DFT results

α-cristobalite SiO$_2$(101) slab terminated by 2.4 Me3SiO and 2.4 OH groups per nm² of surface, C atom (in a molecule with no bond to the surface; bonded to 2 H, O and C; one of 4 alike) of intact adsorbed Si(OEt)4, coverage 0.61 per nm² by r²SCAN+rVV10 (remark: one of several forms of this termination) => d_C-H 1.10 angstrom, d_C-O 1.43 angstrom, C–C bond length 1.51 angstrom, height above the topmost non-hydrogen atom of the adsorbate-free surface -0.6 angstrom
hydroxylated monoclinic HfO2(001), with 7.6 bridging OH per nm², C atom (in C5H5Mg; bonded to H, 2 C and Mg; one of 5 alike) of the adsorbed product of the step O-H* + MgCp2 → O-Mg(C5H5)* + CpH, coverage 0.95 per nm² by r²SCAN+rVV10 (remark: the product may have lower forms) => d_C-H 1.08 angstrom, smallest bonded C–C distance 1.41 angstrom, largest bond length d(C–C) 1.42 angstrom, d_C-Mg 2.37 angstrom, height above the topmost non-hydrogen atom of the adsorbate-free surface 2.6 angstrom
Ru(0001) surface with a 1/4 ML p(2×2) oxygen adlayer in hcp hollow sites, C atom (bonded to 3 H and Si) of intact adsorbed SiMeCl3, coverage 0.99 per nm² by r²SCAN+rVV10 (remark: at best metastable, as a reacted form is lower) => d_C-H 1.09 angstrom, d_C-Si 1.83 angstrom, height above the topmost non-hydrogen atom of the adsorbate-free surface 2.8 angstrom